DFT results

Compound & Symmetry & Case & Method & Remark & Segregation energy from the bulk (charge state +2) to the dislocation core (charge state +1), Fermi level at mid-gap, sign chosen so that positive means attraction [eV] & Dislocation binding energy of the defect with charge +2, positive if attractive [eV] & Dislocation binding energy of the defect with charge +1, positive if attractive [eV] \\
\hline
elemental silicon (Si) & Fd-3m, cubic & Mg interstitial at the 90° Shockley partial dislocation, Burgers vector 1/6⟨112⟩, line along ⟨110⟩, glide plane (111), core structure: glide set, with the double-period reconstruction, one defect per 15.4 Å of line & r2SCAN & this method missed its lab check & 0.84 & 0.73 & 1.03 \\